willemite-II Si3N4 (space group I-43d), C substituting for N, 1 in 16 by DFT-PBEsol (remark: doubtful) => net μ_spin per cell 1 μ_B
CrVO4-type VInO4, Sn substituting for In, 25% Sn by DFT-PBEsol (remark: doubtful) => net μ_spin per cell 0.018 μ_B, largest local magnetic moment (spin contribution) 0.002 μ_B
ordered In0.8Al0.2P0.2As0.8 (space group #8), neutral Al self-interstitial, 30-atom cell by DFT (r2SCAN) (remark: doubtful: the moment doesn't fit the electron count, so bands are partly filled on this k-mesh) => net μ_spin per cell 0.556 μ_B, largest local magnetic moment (spin contribution) 0.022 μ_B
ordered MgSn0.25Si0.75N2 (space group #5), neutral vacant Mg site (site 3 of 3), 32-atom cell by DFT-PBE => net μ_spin per cell 2 μ_B, largest local magnetic moment (spin contribution) 0.309 μ_B
ordered Zn2Sn0.5Si0.5O4 (space group #82), Li substituting for Zn, 1 in 8 by r²SCAN+D3(BJ)-ATM => net μ_spin per cell 0.999 μ_B, largest local magnetic moment (spin contribution) 0.103 μ_B
Sr2NiMoO6 (space group I4/m), N substituting for O (4-fold site), 16.7% N by PW91 => net μ_spin per cell 1 μ_B, largest local magnetic moment (spin contribution) 0.802 μ_B
yttrium niobium oxide YNbO4 (space group #13), neutral Y self-interstitial, 24-atom cell by DFT-PBEsol => net μ_spin per cell 1 μ_B, largest local magnetic moment (spin contribution) 0.181 μ_B
CdZnIn4O8 (space group F-43m), N substituting for O (next to 3 In and 1 Zn), 6.25% N by WC => net μ_spin per cell 1 μ_B, largest local magnetic moment (spin contribution) 0.565 μ_B
Sn2TiS4Se2 (space group #8), Cl substituting for Se (next to 1 Sn and 2 Ti), 25% Cl by PBE+D3(BJ) (remark: doubtful) => net μ_spin per cell 0.096 μ_B, largest local magnetic moment (spin contribution) 0.027 μ_B
yttrium aluminum oxide YAlO3 (space group #62), neutral vacant Al site, 40-atom cell by AM05 => net μ_spin per cell 3 μ_B, largest local magnetic moment (spin contribution) 0.426 μ_B
ordered Mg0.5Cd0.5SnO3 (space group #146), Al substituting for Sn (site 1 of 2), 1 in 8 by vdW-DF2 => net μ_spin per cell 1 μ_B, largest local magnetic moment (spin contribution) 0.108 μ_B
ordered In0.5Ga0.25Al0.25Sb (space group #6), neutral vacant Sb site (next to 1 Ga and 3 In), 32-atom cell by hybrid DFT (HSE06) (remark: doubtful) => net μ_spin per cell 0.000 μ_B, largest local magnetic moment (spin contribution) 0.000 μ_B
tin tungsten oxide SnWO5 (space group #8), In substituting for Sn (site 2 of 3), 1 in 6 by r²SCAN+D3(BJ) => net μ_spin per cell 1 μ_B, largest local magnetic moment (spin contribution) 0.827 μ_B
ordered BaZr0.5Ti0.5O3 (space group #225), neutral vacant Ba site, 40-atom cell by DFT-PBEsol (remark: doubtful: the moment doesn't fit the electron count, so bands are partly filled on this k-mesh) => net μ_spin per cell 0.664 μ_B, largest local magnetic moment (spin contribution) 0.031 μ_B
HfGeTe4 (space group #36), neutral Ge self-interstitial, 36-atom cell by r²SCAN+rVV10 (remark: doubtful: the moment doesn't fit the electron count, so bands are partly filled on this k-mesh) => net μ_spin per cell 0.701 μ_B, largest local magnetic moment (spin contribution) 0.074 μ_B
cubic BAs, neutral vacant As site, 32-atom cell by DFT (LDA) => net μ_spin per cell 0.912 μ_B, largest local magnetic moment (spin contribution) 0.082 μ_B